{"formula": "NiAl", "sg": "P6/mmm", "xc": "DFT (r2SCAN)", "remark": "without LO-TO splitting", "maximum zone-center phonon frequency (no LO-TO splitting) [cm-1]": 396}
{"formula": "YZrF6", "sg": "Fm-3m", "case": "+1% uniaxial strain along [110]", "xc": "hybrid DFT (HSE06)", "cell volume per atom [Å3/atom]": 19.7}
{"formula": "tantalum copper germanide TaCuGe", "sg": "P6₃/mmc, No. 194", "case": "lattice fixed to that of ZrCuGe", "xc": "DFT (r2SCAN)", "remark": "without LO-TO splitting", "maximum zone-center phonon frequency (no LO-TO splitting) [cm-1]": 263}
{"formula": "A15 Cr₃Pt", "sg": "Pm-3n, No. 223", "xc": "DFT (PBEsol)", "ΔEf [eV atom⁻¹]": -0.02}
{"formula": "intermetallic LaCu₄In", "sg": "F-43m, No. 216", "xc": "hybrid DFT (HSE06)", "ΔEf [eV atom⁻¹]": -0.28}
{"formula": "Si5C", "sg": "P3m1", "case": "+0.8% biaxial strain in the (0001) plane", "xc": "MACE-MPA-0 (machine-learned potential)", "cell volume per atom [Å3/atom]": 17.2}
{"formula": "CdInAlSe3Te", "sg": "P1", "case": "+3.6% uniaxial strain along [100], other dimensions held", "xc": "DFT (r2SCAN)", "remark": "without LO-TO splitting", "maximum zone-center phonon frequency (no LO-TO splitting) [cm-1]": 343}
{"formula": "MoSbF6", "sg": "R-3", "xc": "TM", "ΔEf [eV atom⁻¹]": -2.29}
{"formula": "intermetallic Zr₄PdAg", "sg": "P4/mmm, No. 123", "xc": "PET-OMat-S (machine-learned potential)", "c44 [GPa]": 58.35, "isotropic Poisson ratio (VRH)": 0.335, "aggregate compressional wave velocity VP [km/s]": 4.502, "vt (polycrystal) [km/s]": 2.244, "ΘD (elastic) [K]": 272.1}
{"formula": "intermetallic CdHfZn₄", "sg": "P6/mmm, No. 191", "xc": "DFT (PBEsol)", "c33 [GPa]": 157.0, "c44 [GPa]": 20.26, "polarization-averaged intraband plasma energy [eV]": 5.666, "ħω_p,ab [eV]": 5.305, "unscreened plasma frequency along c [eV]": 6.326, "mean ρ0 × λ over crystal directions [10⁻¹⁶ Ω m²]": 12.88}
{"formula": "ordered Ga₀.₈Al₀.₂P₀.₈As₀.₂", "sg": "Imm2, No. 44", "case": "+1.6% (010) biaxial strain, out-of-plane dimension fixed", "xc": "DD-r2SCANH", "calculated energy band gap [eV]": 2.20}
{"formula": "cadmium tin lead antimonide Cd₂SnPbSb₄", "sg": "I-4, No. 82", "xc": "DFT (LDA)", "electronic DOS in a window of about ±0.4 eV centered on the Fermi energy [states/eV per atom]": 0.140, "ω_max(Γ) of the simulation cell [cm-1]": 178.9}